Relaxed structures from a DFT study of a regular Si-O bond near the interface of amorphous HfO2 on amorphous SiO2

They can include metastable forms and reference structures, such as a clean host or a free molecule. Learned potentials proposed many of the starting structures, and made any amorphous part.

A reaction's end (ClHHf40O150Si35), relaxed in r2SCAN:
227
Lattice="11 0 0 0 11 0 0 0 24.3671" pbc="T T T"
O 7.058 3.681 0.098
Hf 8.101 7.344 0.146
Si 8.019 2.357 0.188
Hf 3.361 10.75 0.187
O 1.281 3.235 0.541
O 0.835 8.722 0.535
O 7.043 1.231 0.901
Hf 4.396 7.601 0.891
O 9.351 2.783 1.058
Hf 10.666 4.588 1.119
O 1.692 0.252 1.232
O 6.316 8.002 1.256
O 8.798 5.75 1.371
O 9.086 8.684 1.414
Hf 10.869 10.389 1.354
Hf 7.305 10.059 1.477
O 4.016 0.872 1.839
O 3.457 9.244 1.866
O 9.057 0.134 1.956
Hf 2.267 2.082 2.06
O 0.69 5.868 2.268
O 4.194 3.348 2.493
O 3.496 6.692 2.452
Hf 5.688 1.926 2.647
O 0.228 1.384 2.862
O 7.423 2.959 2.918
O 5.863 10.777 2.889
O 0.271 9.135 2.982
Hf 9.308 1.858 3.084
Hf 7.942 4.911 3.061
O 9.862 4.107 3.197
Hf 1.701 7.629 3.196
O 7.634 9.196 3.328
O 1.572 3.456 3.392
Hf 9.413 8.299 3.429
O 6.011 5.49 3.479
Hf 3.745 10.433 3.481
Hf 4.041 5.056 3.644
O 2.6 1.01 3.913
O 8.356 6.651 4.141
Hf 0.44 4.996 4.299
O 8.257 0.591 4.369
O 10.983 7.113 4.427
O 2.788 8.75 4.455
O 5.45 1.661 4.6
O 2.263 5.972 4.567
Hf 6.697 10.17 4.819
Hf 1.183 1.983 4.996
O 10.074 2.296 5.126
O 4.704 10.189 5.193
O 3.926 3.866 5.297
O 7.649 4.413 5.302
Hf 6.651 6.301 5.433
O 6.195 8.233 5.351
O 9.374 9.038 5.354
O 4.603 6.263 5.568
O 0.366 0.144 5.661
O 1.316 3.888 5.809
O 10.193 5.288 5.931
Hf 9.294 0.317 6.082
Hf 4.181 8.357 6.131
Hf 4.502 2.17 6.286
Hf 9.921 7.281 6.275
Hf 9.07 3.612 6.433
O 2.488 1.644 6.595
Hf 2.799 5.146 6.594
O 7.389 10.595 6.683
O 8.014 6.736 6.974
O 8.444 1.813 7.134
O 0.529 8.004 7.203
O 2.904 9.754 7.226
Hf 0.952 10.026 7.175
O 3.139 7.024 7.417
O 4.965 0.532 7.47
O 5.991 2.818 7.546
O 9.921 10.285 7.752
O 3.482 3.683 7.927
O 5.143 8.663 7.88
O 0.065 2.952 8.004
O 1.266 5.471 8.028
Hf 6.848 0.892 8.18
O 8.942 4.368 8.235
O 5.68 5.711 8.359
Hf 1.868 2.224 8.496
O 1.062 0.344 8.693
Hf 7.766 5.987 8.883
Hf 4.061 10.375 8.904
Hf 1.76 7.31 8.952
Hf 5.225 3.837 9.179
Hf 10.805 4.594 9.183
O 9.708 6.49 9.28
Hf 4.892 7.373 9.373
O 3.424 1.304 9.481
O 6.11 10.378 9.539
O 8.466 0.921 9.614
O 3.21 8.631 9.603
O 0.453 8.829 9.695
Hf 10.229 10.652 9.727
O 6.949 7.584 9.814
O 7.126 4.315 9.925
O 3.364 6.128 10.005
O 5.996 2.072 10.083
O 1.395 3.492 10.269
O 0.877 6.128 10.547
Hf 8.029 2.644 10.627
O 9.081 9.238 10.702
O 9.812 3.607 10.802
O 3.992 3.704 10.886
Hf 10.356 7.576 10.964
Hf 7.091 9.367 10.97
O 10.822 0.888 11.099
O 3.937 10.647 11.291
Hf 4.184 1.72 11.397
O 5.125 8.372 11.368
Hf 2.504 5.057 11.47
Hf 0.268 2.603 11.858
Cl 5.952 5.668 11.958
H 5.554 6.925 12.003
O 8.959 6.646 12.084
O 7.224 10.925 12.141
Si 4.191 9.392 12.261
O 2.365 1.939 12.35
O 7.84 2.408 12.53
O 0.384 7.897 12.6
O 0.895 4.361 12.948
O 5.377 1.646 12.953
O 2.933 8.741 13.029
Si 6.919 1.188 13.101
O 3.26 5.898 13.118
O 7.228 8.28 13.082
Si 8.384 7.16 13.479
O 5.184 9.815 13.501
O 0.288 1.901 13.747
Si 1.822 1.456 13.846
O 1.966 10.885 14.006
Si 0.06 7.659 14.15
Si 6.091 8.698 14.234
O 9.538 4.191 14.269
Si 0.138 4.593 14.404
O 7.71 6.042 14.428
Si 4.186 6.068 14.425
O 5.226 7.353 14.414
O 9.477 7.97 14.367
Si 2.317 9.384 14.4
O 7.343 0.863 14.619
O 4.956 4.654 14.674
O 0.324 6.168 14.674
O 2.758 2.195 14.912
O 1.011 8.655 14.981
Si 8.363 4.792 15.231
O 6.959 9.364 15.43
O 3.402 9.367 15.598
O 0.642 3.884 15.767
O 7.147 3.852 15.782
O 3.382 6.339 15.825
Si 7.595 10.843 15.821
Si 5.533 3.955 16.02
O 4.89 2.493 16.328
O 9.151 10.92 16.29
Si 3.337 2.045 16.411
O 9.182 5.322 16.514
O 0.245 1.472 16.861
O 3.041 0.563 16.953
O 6.794 0.327 17.131
Si 0.824 2.995 17.095
Si 3.332 9.994 17.083
O 5.018 4.866 17.28
Si 4.153 6.25 17.252
O 2.424 2.983 17.37
O 5.275 7.405 17.449
Si 9.953 0.694 17.478
O 4.726 9.891 17.811
Si 8.921 5.731 18.04
O 2.334 9.125 18.008
O 7.604 6.602 18.137
O 9.096 1.857 18.256
Si 6.136 10.417 18.269
O 0.09 3.541 18.441
O 3.071 6.531 18.423
O 10.178 6.593 18.545
Si 6.427 7.558 18.576
O 6.993 9.077 18.589
O 10.333 10.615 18.63
O 8.665 4.399 18.914
Si 9.651 3.141 19.091
Si 2.579 7.939 19.094
O 5.944 0.296 19.587
O 1.188 7.689 19.806
Si 10.656 7.268 19.92
O 5.898 7.118 20.046
Si 9.868 10.224 20.135
O 3.645 8.419 20.236
O 9.82 8.616 20.269
O 8.405 10.807 20.483
O 9.697 2.853 20.699
Si 7.006 0.558 20.752
O 7.198 2.146 20.844
O 10.496 6.167 21.103
Si 4.739 7.568 21.086
O 10.918 10.89 21.175
Si 8.387 2.873 21.658
O 3.965 6.286 21.696
O 6.341 0.012 22.111
O 7.876 4.35 22.058
O 5.46 8.5 22.225
Si 0.463 0.327 22.622
O 1.031 1.862 22.572
O 1.095 7.476 22.617
O 5.248 4.231 22.662
Si 10.728 6.55 22.661
O 2.644 4.104 22.755
Si 3.916 5.145 22.862
O 1.764 10.27 22.926
Si 6.182 9.713 23.024
O 8.569 2.038 23.05
Si 6.723 4.638 23.174
O 9.493 7.42 23.168
Si 2.037 2.78 23.474
Si 1.637 8.668 23.528
O 6.784 6.171 23.592
O 10.867 5.287 23.669
O 10.484 0.037 23.845
O 3.235 8.611 23.828
O 7.564 9.319 23.773
O 3.175 1.756 24.015
O 3.963 5.921 24.272
O 5.317 10.183 24.336

A reaction's end (ClHHf40O150Si35), relaxed in r2SCAN:
227
Lattice="11 0 0 0 11 0 0 0 24.3671" pbc="T T T"
O 7.023 3.699 0.103
Si 7.98 2.381 0.215
Hf 8.043 7.356 0.182
Hf 3.32 10.768 0.231
O 1.212 3.267 0.577
O 0.811 8.742 0.606
O 7.008 1.264 0.947
Hf 4.34 7.611 0.914
O 9.3 2.808 1.101
Hf 10.604 4.61 1.177
O 1.654 0.276 1.285
O 6.254 8.013 1.253
O 9.042 8.72 1.424
Hf 10.826 10.423 1.419
O 8.724 5.832 1.516
Hf 7.261 10.086 1.5
O 3.997 0.9 1.874
O 3.444 9.284 1.89
O 9.001 0.152 2
Hf 2.245 2.113 2.077
O 0.659 5.875 2.298
O 4.164 3.385 2.529
O 3.455 6.715 2.486
Hf 5.657 1.96 2.71
O 0.159 1.389 2.907
O 5.838 10.796 2.945
O 7.377 3.02 2.994
O 0.202 9.145 3.029
Hf 9.237 1.887 3.125
O 9.823 4.125 3.249
Hf 7.908 4.976 3.237
Hf 1.636 7.642 3.222
O 7.545 9.137 3.323
O 1.514 3.463 3.412
Hf 9.34 8.282 3.431
Hf 3.731 10.463 3.509
O 5.988 5.507 3.649
Hf 4.019 5.095 3.685
O 2.551 1.018 3.925
Hf 0.396 4.996 4.347
O 8.175 0.597 4.38
O 8.36 6.666 4.358
O 10.931 7.108 4.423
O 2.749 8.769 4.477
O 5.36 1.694 4.642
O 2.204 5.986 4.598
Hf 6.677 10.097 4.868
Hf 1.128 1.981 4.998
O 10.005 2.319 5.18
O 4.689 10.175 5.228
O 3.884 3.882 5.323
O 9.284 9.093 5.331
O 7.653 4.421 5.462
O 6.159 8.166 5.458
O 4.49 6.283 5.588
O 0.291 0.158 5.657
Hf 6.555 6.218 5.732
O 1.282 3.877 5.829
O 10.187 5.298 6.042
Hf 9.21 0.336 6.087
Hf 4.13 8.363 6.135
Hf 9.84 7.302 6.239
Hf 4.459 2.205 6.351
O 2.432 1.637 6.617
Hf 9.099 3.613 6.587
Hf 2.767 5.154 6.595
O 7.315 10.639 6.713
O 8.064 6.799 7.087
O 0.474 8.046 7.149
O 8.393 1.826 7.171
Hf 0.858 10.083 7.193
O 2.8 9.706 7.336
O 4.899 0.56 7.532
O 3.173 7.017 7.469
O 5.932 2.887 7.598
O 9.838 10.309 7.767
O 3.435 3.685 7.942
O 5.097 8.739 7.889
O 0.021 3.038 8.016
O 1.258 5.515 8.012
O 5.854 5.762 8.067
Hf 6.782 0.973 8.236
Hf 1.84 2.233 8.511
O 8.821 4.251 8.49
O 0.931 0.431 8.666
Hf 1.682 7.416 8.802
Hf 4.036 10.339 8.943
Hf 7.807 6.03 8.975
Hf 5.132 4.004 9.241
Hf 10.846 4.633 9.231
O 9.811 6.504 9.261
Hf 4.912 7.37 9.333
O 3.346 1.27 9.502
O 0.44 8.932 9.639
O 6.106 10.431 9.567
O 8.448 1.095 9.665
O 3.199 8.493 9.669
Hf 10.131 10.776 9.73
O 6.933 7.59 9.814
O 3.817 5.784 9.925
O 5.984 2.192 10.055
O 6.893 4.611 10.198
O 1.417 3.555 10.274
O 1.088 6.252 10.471
Hf 7.999 2.887 10.592
O 9.062 9.255 10.644
O 9.852 3.717 10.903
Hf 10.418 7.65 10.91
O 10.91 0.978 11.045
O 4.007 3.64 11.008
Hf 7.061 9.356 10.978
O 5.14 8.326 11.308
O 3.927 10.585 11.27
Hf 4.217 1.667 11.389
Hf 2.618 5.077 11.449
Hf 0.311 2.654 11.884
O 8.934 6.619 11.868
Si 4.196 9.305 12.217
O 7.193 10.895 12.157
O 2.403 1.883 12.341
O 7.858 2.402 12.454
O 0.414 7.668 12.588
O 5.397 1.627 12.949
O 1.056 4.372 12.992
O 3.513 5.91 13.006
O 7.297 8.213 13.021
O 2.917 8.71 13.006
Si 6.947 1.196 13.074
Si 8.385 6.998 13.312
Cl 9.948 10.523 13.438
O 5.197 9.721 13.459
Si 1.892 1.447 13.849
O 0.372 1.962 13.775
H 9.454 9.448 13.963
O 7.7 5.807 14.15
Si 0.126 7.495 14.148
O 2.028 10.879 14.064
Si 6.174 8.66 14.174
O 9.667 4.153 14.287
O 9.497 7.678 14.308
Si 4.34 6.029 14.381
O 5.389 7.286 14.429
Si 2.319 9.347 14.387
Si 0.275 4.514 14.462
O 7.352 0.925 14.616
O 5.077 4.597 14.617
O 0.489 6.08 14.784
O 2.821 2.207 14.91
O 0.987 8.615 14.917
Si 8.411 4.741 15.157
O 7.047 9.378 15.335
O 3.393 9.261 15.596
O 7.233 3.79 15.769
O 3.482 6.285 15.753
Si 7.586 10.875 15.797
O 0.7 3.813 15.852
Si 5.614 3.904 15.988
O 4.955 2.456 16.312
Si 3.406 2 16.4
O 9.113 5.466 16.419
O 9.112 10.919 16.358
O 3.114 0.499 16.885
O 0.279 1.398 16.91
O 6.702 0.294 17.073
Si 3.336 9.926 17.067
Si 0.892 2.904 17.164
O 5.083 4.83 17.232
Si 4.222 6.219 17.203
O 2.496 2.884 17.414
O 5.354 7.356 17.424
Si 9.969 0.65 17.526
O 4.705 9.801 17.847
Si 8.944 5.728 17.995
O 2.303 9.094 17.994
Si 6.116 10.383 18.249
O 9.128 1.809 18.315
O 7.65 6.588 18.264
O 3.121 6.521 18.353
O 0.164 3.453 18.511
O 10.223 6.54 18.535
Si 6.449 7.548 18.601
O 7.012 9.069 18.566
O 10.353 10.561 18.663
O 8.719 4.347 18.792
Si 9.689 3.112 19.112
Si 2.586 7.898 19.065
O 5.953 0.279 19.56
O 1.22 7.581 19.801
Si 10.677 7.212 19.924
O 5.88 7.142 20.066
O 3.625 8.405 20.219
Si 9.869 10.181 20.165
O 9.862 8.571 20.28
O 8.393 10.742 20.491
Si 7.006 0.523 20.739
O 9.68 2.894 20.729
O 7.213 2.11 20.832
O 10.479 6.144 21.134
Si 4.708 7.575 21.098
O 10.881 10.88 21.224
Si 8.357 2.874 21.672
O 3.93 6.293 21.708
O 7.806 4.343 22.043
O 6.317 0.001 22.094
O 5.407 8.51 22.25
O 0.983 1.873 22.611
Si 0.416 0.337 22.67
O 5.194 4.237 22.683
Si 10.658 6.57 22.691
O 1.02 7.509 22.664
O 2.586 4.123 22.782
Si 3.867 5.157 22.88
Si 6.137 9.727 23.038
O 1.721 10.289 22.981
O 8.537 2.057 23.077
Si 6.676 4.643 23.179
O 9.412 7.437 23.17
Si 1.972 2.808 23.516
O 6.756 6.175 23.599
Si 1.586 8.686 23.581
O 10.772 5.323 23.727
O 7.511 9.335 23.802
O 10.443 0.049 23.897
O 3.187 8.624 23.861
O 3.109 1.801 24.095
O 3.915 5.935 24.289
O 5.273 10.234 24.335

A reaction's end (ClHHf40O150Si35), relaxed in r2SCAN:
227
Lattice="11 0 0 0 11 0 0 0 24.3671" pbc="T T T"
O 7.029 3.717 0.084
Hf 7.997 7.387 0.119
Si 7.966 2.386 0.181
Hf 3.26 10.773 0.249
O 0.701 8.713 0.509
O 1.132 3.274 0.581
O 6.992 1.282 0.934
Hf 4.292 7.615 0.904
O 9.287 2.816 1.064
Hf 10.562 4.665 1.143
O 6.202 8.058 1.208
O 1.555 0.267 1.282
Hf 10.753 10.355 1.311
O 8.998 8.735 1.392
O 8.685 5.855 1.458
Hf 7.232 10.119 1.479
O 3.931 0.911 1.885
O 3.407 9.305 1.895
O 9 0.172 1.973
Hf 2.168 2.114 2.083
O 0.621 5.912 2.289
O 4.156 3.406 2.502
O 3.415 6.745 2.494
Hf 5.627 1.984 2.681
O 5.808 10.823 2.922
O 0.167 1.512 2.96
O 7.357 3.033 2.971
O 0.177 9.143 2.978
Hf 9.231 1.918 3.1
O 9.796 4.163 3.217
Hf 7.869 4.995 3.178
Hf 1.62 7.668 3.251
O 7.527 9.178 3.303
O 1.556 3.535 3.415
Hf 9.312 8.304 3.423
Hf 3.699 10.492 3.519
O 5.949 5.524 3.603
Hf 3.977 5.098 3.655
O 2.52 1.04 3.942
Hf 0.37 5.024 4.332
O 8.312 6.685 4.297
O 8.182 0.622 4.365
O 10.899 7.136 4.432
O 2.73 8.806 4.497
O 5.346 1.72 4.621
O 2.175 6.024 4.606
Hf 6.661 10.15 4.847
Hf 1.1 2.027 5.005
O 9.978 2.376 5.182
O 4.672 10.224 5.234
O 3.872 3.92 5.314
O 9.262 9.107 5.323
O 7.619 4.452 5.424
O 6.147 8.221 5.446
O 4.482 6.329 5.567
O 0.272 0.203 5.688
Hf 6.543 6.263 5.671
O 1.266 3.918 5.824
O 10.164 5.332 6.04
Hf 9.194 0.375 6.09
Hf 4.136 8.409 6.147
Hf 4.441 2.239 6.328
Hf 9.846 7.343 6.261
O 2.419 1.672 6.622
Hf 9.053 3.666 6.56
Hf 2.763 5.197 6.577
O 7.285 10.699 6.695
O 8.038 6.821 7.047
O 0.5 8.088 7.123
O 8.385 1.873 7.168
Hf 0.833 10.13 7.235
O 2.78 9.747 7.383
O 4.864 0.618 7.543
O 3.191 7.055 7.464
O 5.918 2.947 7.558
O 9.808 10.328 7.768
O 3.426 3.72 7.942
O 5.095 8.793 7.91
O 0.025 3.08 8.007
O 1.273 5.556 7.996
O 5.84 5.829 8.091
Hf 6.752 1.056 8.207
Hf 1.845 2.28 8.512
O 8.798 4.287 8.492
O 0.88 0.506 8.702
Hf 1.708 7.457 8.78
Hf 7.801 6.098 8.955
Hf 4.021 10.381 8.97
O 9.829 6.578 9.144
Hf 5.115 4.064 9.24
Hf 10.84 4.676 9.197
Hf 4.928 7.421 9.362
O 8.44 1.13 9.643
O 3.309 1.272 9.561
O 0.454 8.98 9.588
O 6.101 10.539 9.554
O 3.214 8.53 9.695
Hf 10.107 10.85 9.745
O 6.977 7.696 9.784
O 3.818 5.836 9.941
O 5.987 2.262 10.015
O 6.876 4.694 10.192
O 1.395 3.555 10.266
O 1.068 6.281 10.438
Hf 7.998 2.973 10.51
O 9.092 9.314 10.691
Hf 10.436 7.698 10.837
O 9.866 3.754 10.862
Hf 7.056 9.486 10.914
O 3.991 3.668 10.999
O 10.845 0.916 11.189
O 5.224 8.431 11.31
Hf 4.199 1.702 11.444
Hf 2.573 5.082 11.434
O 4.019 10.627 11.378
O 8.947 6.573 11.713
Hf 0.27 2.666 11.879
O 7.351 10.916 12.238
Si 4.292 9.334 12.333
O 2.392 1.912 12.409
O 7.913 2.478 12.359
O 0.394 7.745 12.539
O 5.487 1.656 12.916
O 1.012 4.369 12.938
O 7.489 8.268 13.001
O 2.942 8.763 13.015
Si 7.053 1.285 13.069
O 3.331 5.858 13.05
Si 8.472 6.836 13.201
H 8.065 9.006 13.358
O 5.283 9.716 13.587
O 0.333 2.087 13.828
O 5.332 7.281 13.802
O 1.593 10.817 13.813
Si 1.786 1.397 13.865
O 7.72 5.636 13.926
Si 0.141 7.446 14.098
O 9.516 7.529 14.218
Si 4.347 6.095 14.285
Si 6.246 8.601 14.324
Si 2.177 9.415 14.304
O 9.69 4.127 14.363
Si 0.304 4.458 14.458
O 7.549 1.252 14.615
O 5.023 4.637 14.579
O 0.554 6.039 14.72
O 7.444 9.742 14.812
O 0.956 8.562 14.909
O 2.801 1.84 15.018
Si 8.397 4.747 15.136
O 3.225 9.633 15.491
Si 7.913 0.045 15.623
O 3.718 6.557 15.737
O 7.201 3.85 15.763
O 0.781 3.839 15.877
Si 5.584 3.938 15.934
Cl 6.859 7.509 15.974
O 9.482 0.111 16.066
O 5.006 2.449 16.218
O 9.02 5.565 16.387
Si 3.491 1.951 16.478
O 0.545 1.412 16.978
Si 3.509 9.988 17.024
O 7.197 0.115 17.067
Si 1.036 2.961 17.203
O 5.019 4.82 17.189
O 5.067 9.723 17.235
O 3.344 0.566 17.275
Si 4.167 6.203 17.267
Si 10.166 0.674 17.425
O 2.644 2.997 17.384
Si 8.921 5.733 17.988
O 5.128 7.241 18.038
O 2.615 9.082 17.999
Si 6.308 10.255 18.081
O 9.295 1.811 18.209
O 2.866 6.401 18.238
O 7.583 6.427 18.483
O 10.188 6.6 18.474
O 10.378 10.512 18.541
O 0.294 3.461 18.566
O 8.825 4.301 18.702
O 6.994 8.946 18.75
Si 6.45 7.431 18.926
Si 2.626 7.826 19.029
Si 9.787 3.089 19.078
O 5.949 0.232 19.316
O 1.191 7.73 19.712
Si 10.669 7.27 19.858
Si 9.863 10.207 20.056
O 3.683 8.236 20.212
O 9.822 8.604 20.237
O 8.392 10.803 20.336
O 6.045 7.091 20.455
Si 6.943 0.471 20.563
O 9.623 2.839 20.685
O 7.12 2.055 20.77
O 10.481 6.184 21.06
O 10.867 10.915 21.127
Si 4.693 7.501 21.242
Si 8.277 2.817 21.601
O 3.851 6.237 21.784
O 6.242 10.848 21.873
O 7.731 4.293 21.973
O 5.248 8.469 22.439
Si 0.371 0.336 22.596
O 0.927 1.877 22.593
Si 10.633 6.592 22.627
O 0.999 7.527 22.582
O 5.15 4.196 22.725
O 2.53 4.104 22.815
Si 3.823 5.104 22.947
O 1.68 10.298 22.933
O 8.464 2.031 23.03
Si 6.065 9.75 23.013
Si 6.651 4.627 23.146
O 9.377 7.45 23.115
Si 1.893 2.798 23.531
Si 1.534 8.697 23.522
O 6.741 6.164 23.551
O 10.754 5.358 23.681
O 10.378 0.023 23.803
O 7.453 9.383 23.775
O 3.111 8.636 23.893
O 3.023 1.801 24.129
O 3.892 5.894 24.349
O 5.224 10.373 24.269

A reaction's end (ClHHf40O150Si35), relaxed in HSE06:
227
Lattice="11 0 0 0 11 0 0 0 24.3671" pbc="T T T"
O 7.006 3.689 0.098
Si 7.97 2.382 0.214
Hf 8.032 7.354 0.177
Hf 3.321 10.771 0.232
O 1.196 3.27 0.571
O 0.799 8.76 0.586
Hf 4.331 7.611 0.907
O 7.009 1.267 0.955
O 9.287 2.816 1.096
Hf 10.592 4.619 1.17
O 6.243 8.019 1.238
O 1.661 0.272 1.294
O 9.021 8.716 1.423
Hf 10.831 10.428 1.411
O 8.722 5.835 1.522
Hf 7.259 10.085 1.499
O 3.998 0.906 1.875
O 3.462 9.294 1.878
O 9.004 0.149 1.99
Hf 2.243 2.115 2.07
O 0.656 5.869 2.301
O 4.164 3.393 2.538
O 3.45 6.716 2.482
Hf 5.651 1.964 2.714
O 0.152 1.383 2.903
O 5.836 10.802 2.945
O 7.375 3.021 2.996
O 0.197 9.13 3.01
Hf 9.235 1.883 3.115
O 9.822 4.122 3.241
Hf 7.91 4.97 3.244
Hf 1.631 7.632 3.23
O 7.54 9.143 3.322
O 1.504 3.454 3.409
Hf 9.335 8.288 3.428
Hf 3.727 10.467 3.502
Hf 4.024 5.104 3.691
O 5.993 5.515 3.654
O 2.546 1.021 3.917
Hf 0.398 4.989 4.334
O 8.18 0.596 4.375
O 8.356 6.675 4.357
O 10.928 7.105 4.415
O 2.75 8.77 4.464
O 5.347 1.693 4.642
O 2.205 5.982 4.595
Hf 6.673 10.105 4.863
Hf 1.125 1.978 4.991
O 10.002 2.32 5.175
O 4.684 10.168 5.216
O 3.889 3.893 5.33
O 9.292 9.089 5.327
O 7.66 4.432 5.453
O 6.156 8.177 5.466
O 4.493 6.291 5.584
O 0.287 0.167 5.665
Hf 6.561 6.233 5.719
O 1.282 3.876 5.82
O 10.19 5.296 6.024
Hf 9.206 0.346 6.086
Hf 4.127 8.367 6.135
Hf 9.839 7.297 6.226
Hf 4.454 2.209 6.353
O 2.43 1.643 6.617
Hf 9.103 3.62 6.581
Hf 2.763 5.152 6.593
O 7.316 10.655 6.704
O 8.07 6.789 7.085
O 0.466 8.049 7.144
O 8.391 1.838 7.168
Hf 0.848 10.085 7.197
O 2.788 9.695 7.34
O 4.897 0.563 7.532
O 3.175 7.011 7.467
O 5.925 2.884 7.601
O 9.838 10.324 7.766
O 3.434 3.684 7.943
O 5.087 8.74 7.89
O 0.034 3.045 8.027
O 1.256 5.522 8.01
O 5.855 5.764 8.085
Hf 6.778 0.978 8.235
Hf 1.844 2.234 8.512
O 8.839 4.267 8.478
O 0.931 0.433 8.668
Hf 1.681 7.421 8.791
Hf 4.036 10.335 8.94
Hf 7.809 6.028 8.975
Hf 5.136 4.003 9.244
Hf 10.851 4.638 9.24
O 9.811 6.502 9.278
Hf 4.912 7.368 9.332
O 3.345 1.266 9.508
O 0.439 8.932 9.632
O 6.104 10.433 9.562
O 8.444 1.095 9.659
O 3.201 8.488 9.666
Hf 10.133 10.784 9.73
O 6.93 7.59 9.81
O 3.833 5.779 9.938
O 5.986 2.195 10.055
O 6.906 4.6 10.19
O 1.419 3.561 10.287
O 1.097 6.257 10.465
Hf 8.001 2.878 10.598
O 9.067 9.259 10.638
O 9.855 3.706 10.899
Hf 10.421 7.655 10.91
O 10.902 0.984 11.048
O 4.005 3.635 11.007
Hf 7.063 9.355 10.97
O 5.143 8.335 11.304
O 3.93 10.584 11.272
Hf 4.215 1.665 11.391
Hf 2.626 5.08 11.45
Hf 0.317 2.653 11.891
O 8.938 6.626 11.865
Si 4.199 9.306 12.218
O 7.194 10.886 12.156
O 2.404 1.881 12.355
O 7.86 2.389 12.454
O 0.417 7.651 12.589
O 5.404 1.619 12.942
O 1.044 4.368 13.004
O 3.518 5.899 13.017
O 7.298 8.204 13.012
O 2.92 8.719 13.008
Si 6.95 1.185 13.071
Si 8.389 6.996 13.307
Cl 9.95 10.517 13.443
O 5.199 9.711 13.461
O 0.375 1.966 13.783
Si 1.888 1.444 13.859
H 9.47 9.441 13.969
O 7.707 5.799 14.134
Si 0.125 7.485 14.146
O 2.011 10.876 14.064
Si 6.181 8.653 14.166
O 9.665 4.149 14.325
O 9.499 7.674 14.299
Si 4.349 6.026 14.387
O 5.399 7.281 14.424
Si 2.312 9.349 14.386
Si 0.272 4.508 14.477
O 7.357 0.916 14.61
O 5.081 4.596 14.629
O 0.483 6.075 14.791
O 2.82 2.185 14.927
O 0.985 8.607 14.91
Si 8.404 4.753 15.168
O 7.061 9.37 15.319
O 3.374 9.273 15.603
O 7.231 3.8 15.779
O 3.505 6.291 15.762
Si 7.59 10.866 15.788
O 0.706 3.816 15.868
Si 5.614 3.902 15.997
O 4.954 2.456 16.316
Si 3.411 1.995 16.414
O 9.074 5.513 16.423
O 9.109 10.922 16.362
O 3.133 0.499 16.915
O 0.279 1.399 16.908
O 6.689 0.272 17.053
Si 3.333 9.925 17.077
Si 0.897 2.898 17.173
O 5.078 4.817 17.243
Si 4.245 6.218 17.209
O 2.498 2.877 17.423
O 5.404 7.325 17.422
Si 9.973 0.65 17.524
O 4.708 9.767 17.841
Si 8.953 5.734 18.007
O 2.302 9.101 18.01
Si 6.113 10.368 18.235
O 9.136 1.804 18.317
O 3.152 6.543 18.355
O 7.681 6.592 18.357
O 0.176 3.434 18.527
O 10.245 6.527 18.534
Si 6.463 7.545 18.622
O 7.015 9.066 18.566
O 10.365 10.565 18.657
O 8.737 4.335 18.768
Si 9.696 3.104 19.113
Si 2.595 7.903 19.072
O 5.96 0.278 19.535
O 1.235 7.558 19.798
Si 10.69 7.208 19.921
O 5.868 7.16 20.076
O 3.616 8.412 20.237
Si 9.881 10.182 20.155
O 9.887 8.575 20.265
O 8.401 10.735 20.472
Si 7.011 0.506 20.718
O 9.665 2.895 20.729
O 7.209 2.09 20.831
O 10.479 6.153 21.136
Si 4.697 7.575 21.108
O 10.882 10.885 21.22
Si 8.343 2.864 21.67
O 3.924 6.287 21.702
O 7.784 4.329 22.036
O 6.318 10.966 22.059
O 5.393 8.492 22.271
O 0.997 1.876 22.598
Si 0.425 0.344 22.661
O 5.182 4.236 22.682
Si 10.65 6.585 22.69
O 1.006 7.529 22.657
O 2.582 4.123 22.784
Si 3.86 5.157 22.877
Si 6.132 9.72 23.031
O 1.727 10.298 22.971
O 8.524 2.058 23.078
Si 6.664 4.634 23.176
O 9.397 7.44 23.163
Si 1.965 2.813 23.518
O 6.755 6.158 23.604
Si 1.579 8.7 23.571
O 10.77 5.347 23.731
O 7.501 9.333 23.802
O 10.46 0.066 23.891
O 3.174 8.632 23.865
O 3.093 1.813 24.118
O 3.908 5.939 24.279
O 5.269 10.255 24.311
